DFT results

- LaYO4 [P1]: vdW-DF-cx (remark: doubtful: it includes the strain energy of another functional's geometry) formation energy referenced to the Amm2 phases of LaO2 and YO2 16.50 meV/atom
- monoclinic LaY3O8 [Cm, no. 8]: vdW-DF-cx (remark: doubtful: it includes the strain energy of another functional's geometry) formation energy referenced to the Amm2 phases of LaO2 and YO2 7.582 meV/atom